First-principles data

Task: estimate the rev-vdW-DF2 result for an ordered monolayer of the carboxylic acid C7H6O2 (R-COOH → RCOO* + ½ H2, R = phenyl) on Pt(111) (clean surface) (3.75 molecules/nm², 1 per cell) (remark: this kind of calculation missed its lab check).
Answer: monolayer thickness (from the uncoated surface's top atom to the molecules', not counting H) 6.9 Å

Task: estimate the ωB97M-V/SMD//B3LYP-D4 result for the first intermediate in the aqueous cleavage of the Ge-Ge bond of GeH2(GeH3)-GeH3 (a cluster model of germanium) by OH⁻ (no further explicit waters, etchant at 1 mol/L, associative path; at this point: adduct).
Answer: Ge-Ge Wiberg bond order (bond to the leaving group) 0.96, intrinsic atomic orbital charge on the central Ge 0.46 e, intrinsic atomic orbital charge on the leaving Ge 0.23 e and Ge-O Wiberg bond order (new bond) 0.41

Q: What does r2SCAN+rVV10 give for one Sr atom on defect-free freestanding single-layer 1T-HfS2 (remark: this method missed its lab check; may not be converged)?
A: The energy relative to the free atom (at the transition state for passing through) is 2.55 eV and the energy relative to bulk Sr (at the transition state for passing through) is 4.53 eV.

Q: What does r²SCAN give for Ta-doped β-Ga2O3 (C2/m, 4.17% of Ga sites substituted, 1.6×10²¹ cm⁻³) (neutral dopants in a periodic supercell, site with 6 O neighbours, lattice fixed at the undoped host's r2SCAN values, site symmetry m) (remark: the same calculation in HSE06 missed its lab check)?
A: The change from spin-orbit coupling in the optical effective mass (undoped host with as many electrons in rigid bands) is 0.0 %.

Q: What does r2SCAN with HSE06 band edges give for palladium replacing niobium (Pd_{Nb}) in ferroelectric lithium niobate (remark: a charge may not be stable; such peaks were too low in GaN)?
A: The emission peak if radiative (hole capture at charge -2) is 2.23 eV.

Task: estimate the HSE06+rVV10 on r2SCAN+rVV10 geometries result for 1T-HfS2 monolayer, free-standing, with one top-side S point vacancy and one Sc atom (where the adatom comes to rest from above, 2D periodic sheet model with 47 atoms) (remark: the spin state depends on the k-mesh).
Answer: highest filled level relative to the vacuum (on the atom's side) -4.55 eV and lowest empty level relative to the vacuum (on the atom's side) -4.21 eV

Q: What does LAK on r2SCAN geometries give for a Ga atom (bonded to 4 O; 3.63 Å from the defect) at interstitial H (charge -1; as H on metal; nearest metals Zn at 1.7 Å, In at 2.0 Å, In at 2.8 Å, Zn at 3.1 Å and Ga at 3.4 Å) in a-InGaZnO (In:Ga:Zn = 1:1:2) (remark: such values missed their lab check; a learned potential made the glass; usually not the lowest form at this charge)?
A: The quadrupole coupling C_Q of ⁷¹Ga is 17.4 MHz.

Q: What does RPBE//rev-vdW-DF2 give for the reaction AlH(CH3)2* → AlH(CH3)* + CH3* on Al-terminated RuAl(100) precovered with 1.9 dmbd per nm² (1.61 nm² cell, dmbd: 2,3-dimethylbutadiene) (remark: this method puts whole depositions too far uphill; the program warned about an electronic state)?
A: The reaction energy (each species adsorbed separately) is -0.15 eV.

Task: estimate the r²SCAN result for a C dangling bond (backed by three Si, a C adatom over a second-layer C) with added Cl near the interface of SiO2 on the polar faces of 4H-SiC (0.4 Å into the amorphous SiO2 from interface 1, the Si face (0001) of 4H-SiC against SiO2) (remark: one site in one model; the site was built around H, so may be tight; a lower structure may be missing; the passivant also bonds to other atoms; the defect moves or rebonds away from this site; not checked against measurements).
Answer: binding energy (positive if bound) relative to a free Cl atom (Fermi level at the VBM of 4H-SiC) 2.02 eV

Q: What does harmonic transition-state theory on rev-vdW-DF2 give for the splitting of adsorbed RhF into rhodium and fluorine adatoms on the (111) face of rhodium already covered with 11.9 zinc atoms per square nanometer (in-plane cell area 1.01 nm²) (remark: this method missed its lab check on clean surfaces' barriers; the surface itself rearranges; the layer rearranges into a higher form than its reference, and a lower one may exist)?
A: The log10 of the backward rate constant in s⁻¹ (300 °C, per site at unit coverages) is 10.1.

Task: estimate the r2SCAN ΔSCF on r2SCAN+rVV10 geometries result for a surface Si atom (bonded to Si and Ge, and to O of the adsorbate; 0.7 Å below the adsorbate-free surface's top heavy atom) beside reacted N2O (split into N2 (with no bond to the surface) and O (on Si)) on Si0.5Ge0.5(100)-p(2×2) (clean, asymmetric-dimer model) (surface concentration Γ = 0.82 nm⁻²) (remark: one random arrangement of the alloy; other products may be lower; less sure, as electrons probably drifted into a level that the hole pulls down).
Answer: core-level Si 2p3/2 binding energy (from the vacuum level of the adsorbate-free surface, calibrated to one measured line) 105.32 eV, core-level Si 2p3/2 binding-energy shift (relative to the substrate's own line) 1.11 eV and final-state (screening) part of the Si 2p3/2 shift (relative to the substrate's own line) 0.13 eV

Task: estimate the rev-vdW-DF2//r2SCAN+rVV10 result for the reaction SiH2Cl2(g) → SiH2Cl* + Cl* (dissociative adsorption) at two neighbouring rebonded atoms at a step's foot (bare Si and bare Si) on stepped Si(001)-(2×1) with rebonded SB steps, H-terminated except at the reaction site (A = 4.73 nm² per surface cell) (remark: r2SCAN+rVV10 missed its lab check on barriers; a lower path may exist).
Answer: activation barrier (from the adsorbed state) -0.04 eV, transition-state energy (relative to the separated reactants) -0.42 eV, reverse barrier 2.15 eV and overall barrier (largest rise from any state to a later one) 0.00 eV